Simulation summary

| Crystal | Space group | System | Method | Remark | Result |
|---|---|---|---|---|---|
| AgCuO2 | C2/m | (010) facet, 8.5 Å film | DFT-LDA | doubtful: it includes the strain energy of another functional's geometry | surface formation energy 1.48 J m⁻² |
| CdSeTeZn | R3m | - | GGA-PBEsol | - | unit-cell edge length a 4.302 angstrom; cell length c 21.04 angstrom |